Calculated properties

Crystal	Space group	System	measured	Functional	Remark	Surface energy [J/m2]
Ga<sub>5</sub>N<sub>2</sub>PAs<sub>2</sub>(11-20) surface	#160	3.6 Å film	-	WC	doubtful: it includes the strain energy of another functional's geometry	0.32
WCo<sub>8</sub>(001) surface	#139	7.0 Å film	-	PBEsol	-	3.16
LaCoSb<sub>2</sub>(101) surface	#129	8.0 Å film	-	HSE06	doubtful: it includes the strain energy of another functional's geometry	0.77
Nb<sub>3</sub>WMo<sub>8</sub>(001) surface	#71	14.2 Å film	-	r2SCAN+SOC	doubtful: it includes the strain energy of another functional's geometry	3.61
Ni2CuAl5	R3m	(11-20) surface, 5.6 Å film	-	OFR2	doubtful: it includes the strain energy of another functional's geometry	1.35
CaRh<sub>2</sub>GaSi(100) surface	#129	8.2 Å film	-	HISS	doubtful: it includes the strain energy of another functional's geometry	1.44
Ag	Fm-3m	(311) surface, 7.3 Å film	Ag (Fm-3m): mean surface energy = 1.086 J/m²	SCC-DFTB (tight binding)	-	1.22
Ca<sub>2</sub>ZnO<sub>3</sub>(100) surface	#71	9.7 Å film	-	HSE06	-	1.41
HgCd<sub>2</sub>(001) surface	#139	4.3 Å film	-	LDA	doubtful: it includes the strain energy of another functional's geometry	0.92
Y<sub>5</sub>InSe<sub>4</sub>(110) surface	#87	12.9 Å film	-	r2SCAN+D3(BJ)-ATM	-	0.92
pyrite-type magnesium ditelluride(110) surface	-	5.0 Å film	-	r2SCAN	-	0.39
V<sub>4</sub>SbSe<sub>8</sub>(001) surface	#216	15.3 Å film	-	optPBE-vdW	doubtful: it includes the strain energy of another functional's geometry	0.29
PdNi<sub>4</sub>Cu<sub>4</sub>(110) surface	#139	10.7 Å film	-	HISS	doubtful: it includes the strain energy of another functional's geometry	0.73
WFe<sub>2</sub>Al(110) surface	#123	8.1 Å film	-	r2SCAN	-	2.59
Ti<sub>4</sub>CrGe<sub>3</sub>(101) surface	#140	6.6 Å film	-	r2SCAN	doubtful	1.72
TiVMo<sub>2</sub>N<sub>4</sub>(11-20) surface	#187	4.2 Å film	-	PET-OMat-S (machine-learned potential)	-	2.35
FePt<sub>2</sub>(001) surface	#141	23.0 Å film	-	PBEsol	-	2.61
iron monosilicide(110) surface	#221	5.8 Å film	-	r2SCAN+rVV10	doubtful: it includes the strain energy of another functional's geometry	2.34
Sr5O4	I4/m	(101) surface, 8.8 Å film	-	LDA	doubtful: it includes the strain energy of another functional's geometry	0.64
Zr8Cu	I4/mmm	(100) surface, 14.2 Å film	-	HSE06	doubtful: it includes the strain energy of another functional's geometry	1.82
YCoSi(100) surface	#129	7.8 Å film	-	r2SCAN+rVV10	-	1.87
Ca2Ti2SnO8	C2/m	(110) surface, 10.5 Å film	-	rigid-ion Morse (force field)	-	1.16
ordered In<sub>0.25</sub>Ga<sub>0.75</sub>P<sub>0.5</sub>As<sub>0.5</sub>(010) surface	#8	10.0 Å film	-	PBEsol	-	0.72
Ag<sub>3</sub>Al(001) surface	#15	4.7 Å film	-	MACE-MPA-0 (machine-learned potential)	-	0.69